First-principles data

We ran DFT (r2SCAN) on Y₃Si₂O₈Cl in Pnma and found that its formation enthalpy is -3.51 eV/atom.

When Li2MgTl in Fm-3m is calculated with DFT (r2SCAN), the formation enthalpy is -0.22 eV/atom.